Crystal  Case  Theory  Remark  Result
bare Cu(111)  reaction C5HF6O2* + H2 → Hhfac + H* at a full inhibitor layer of hexafluoroacetylacetone (enol) (bound by Hhfac → C5HO2F6* + ½ H2; 2.7 per nm²), 1.48 nm² cell  rev-vdW-DF2//r2SCAN+rVV10  r2SCAN+rVV10 missed its lab check on layers' densities and losses  reaction energy before product desorption, relative to the separated reactants -0.41 eV; reaction energy from the separated reactants to the separated products 0.22 eV; reaction energy including product desorption, relative to the separated reactants, with the surface annealed 0.16 eV; product desorption energy 0.62 eV
surface reaction Ta(NH)Br(ads) + H(ads) → Ta(NH)(ads) + HBr(ads) on N-terminated ε-TaN(10-11)  -  optB88-vdW//rev-vdW-DF2  this method puts whole depositions too far uphill  ΔE of reaction with adsorbates at infinite separation 2.92 eV
dissociation of SiBrN(CH3)2* into SiN(CH3)2* and Br* on Si-terminated hexagonal MoSi2(10-11)  -  optB88-vdW//rev-vdW-DF2  not checked against measurements; the surface itself rearranges  ΔE of reaction with adsorbates at infinite separation -0.33 eV
the reaction CH3NCH2* → CH3NCH* + H* on Mo(111)  -  r2SCAN+rVV10//rev-vdW-DF2  not checked against measurements  ΔE of reaction with adsorbates at infinite separation -0.21 eV
H-covered Ge(001)-2×1  reaction H(g) + H* → H2(g) (abstraction by a radical) at a surface Ge atom, 2.56 nm² cell  HSE06-D3(BJ)//r2SCAN+rVV10  not checked against measurements  reaction energy from separated reactants to separated products -1.40 eV; product-complex energy relative to the separated reactants (products adsorbed, not yet desorbed) -1.44 eV; E_des of the gaseous product 0.05 eV
decomposition of surface-bound Ru(CH3NC(CH3)NCH2) to adsorbed Ru and adsorbed CH3NC(CH3)NCH2 on ruthenium (0001)  -  RPBE//rev-vdW-DF2  this method puts whole depositions too far uphill  ΔE of reaction with adsorbates at infinite separation -0.01 eV
amorphous Al2O3 with 7.2 OH per 100 Å² of surface  reaction OH* + Hacac → acac* + H2O (Hacac = acetylacetone (enol)), 1.11 nm² of surface per supercell  optB88-vdW//r2SCAN+rVV10  not checked against measurements; one patch of a glass that a learned potential made; other bonds change too; the slab has a lower form  reaction energy before product desorption, relative to the separated reactants -1.14 eV; reaction energy from the separated reactants to the separated products -0.30 eV; product desorption energy 0.84 eV
dissociation of adsorbed CHOH to adsorbed HCO and H on Sc/Si-terminated ScSi(010) (unit cell with c < a < b)  -  rev-vdW-DF2  not checked against measurements; the program warned about an electronic state  ΔE of reaction with adsorbates at infinite separation -1.37 eV